Formula	Space group	Theory	Result	observed
Li2CdTiO4	I-42m	r2SCAN	computed minimum direct band gap 4.23 eV	-
AlLi₃F₆	C2, monoclinic	PBEsol, of the electrons alone, at long wavelengths	n 1.411; birefringence 0.009	AlLi3F6 (Pna21): refractive index 1.3714
Mo₄BiNa₅O₁₆	I4₁/a, tetragonal	r2SCAN	crystal density 4.25 g/cc; decomposition energy (negative if stable) 1 meV atom⁻¹; E_coh per atom 5.06 eV atom⁻¹	-
IrRh₂H	P3̄m1, trigonal	isotropic Eliashberg theory in PBEsol	superconducting critical temperature T_c from the isotropic Eliashberg equations 0.6 K	-
HgTh	P4/mmm, tetragonal	linear response in PBEsol	dimensionless e-ph coupling constant 0.45	-
AlLiS₂	R3̄m, rhombohedral	r2SCAN	magnetic moment 0.00 μB per atom	-
BeNa₂Cs₂P₂	R3̄m, rhombohedral	r2SCAN	formation energy -0.45 eV atom⁻¹	-
Sr2ScAsO6	P-3m1	r2SCAN	crystal density 5.26 g/cc; decomposition energy (negative if stable) 81 meV atom⁻¹; E_coh per atom 5.59 eV atom⁻¹	-
La₃NaI₄	P3̄m1, trigonal	PBEsol	average volume per atom 31.3 A^3/atom	-
LaGeSi	P6₃/mmc, hexagonal	r2SCAN	magnetic moment 0.00 μB per atom	-
BiBr₃	Immm, orthorhombic	r2SCAN+D4, averaged at 300 K	mean hole effective mass m_h* 0.61 m_0	-
CdSr₂	I4/mmm, tetragonal	isotropic Eliashberg theory in PBEsol	superconducting critical temperature T_c from the isotropic Eliashberg equations 0.0 K	-
Na₂KBP₂	C2/m, monoclinic	DD-RSH-CAM	computed smallest vertical gap relative to the band gap E_g, both from DD-RSH-CAM 0.31 eV	-
SnGaGeP	R3m, rhombohedral	HSE06	average volume per atom 24.6 A^3/atom	-
MgF₂	Pbcn, orthorhombic	r2SCAN	crystal density 3.22 g/cc; decomposition energy (negative if stable) 7 meV atom⁻¹; E_coh per atom 4.98 eV atom⁻¹	MgF2 (P42/mnm): cohesive energy 4.91 eV per atom (heats of formation); MgF2 (sellaite, rutile type, P42/mnm): density 3.177 g/cm³ (291 K, X-ray diffraction)
Cu₂Pd₃MoH	Pmm2, orthorhombic	r2SCAN	magnetic moment 0.00 μB per atom	-
AgCs	Fm3̄m, cubic	r2SCAN	computed minimum direct band gap 1.24 eV	-
NaRbCsPO₄	P2₁/m, monoclinic	r2SCAN	magnetic moment 0.00 μB per atom	-
inverse Heusler RhFe₂Ge	-	PBE	magnetic moment 1.26 μB per atom	-
TiAl3C	P4/mmm	r2SCAN	formation energy -0.22 eV atom⁻¹	-
InTcTi₂	P4/mmm, tetragonal	r2SCAN	λ_ep⟨(ħω)²⟩ with the r²SCAN functional 124 meV²; r2SCAN logarithmically averaged phonon energy ħω_log 21.9 meV; thermodynamic critical field H_c at 0 K 0 mT	-
CoLaGe	P4/nmm, tetragonal	r2SCAN	crystal density 7.15 g/cc; total DOS at the Fermi energy 0.44 per eV per atom	-
Sn₃Ag₂Mg₃	Imm2, orthorhombic	r2SCAN	average volume per atom 23.8 A^3/atom	-
SnAuLi	P6₃/mmc, hexagonal	r2SCAN, for the best-conducting or the mean polarisation	energy of the lowest-lying plasmon mode for the most conducting or the mean polarization 10.29 eV	-